Calculated properties

| Compound | Case | Method | Remark | Migration barrier of the Ge vacancy [eV] | Migration barrier of the Ge self-interstitial [eV] |
|---|---|---|---|---|---|
| Ge self-diffusion in bulk diamond-cubic Ge | charge state 0 | DD-PBE0 | not checked against measurements | 0.18 | 0.72 |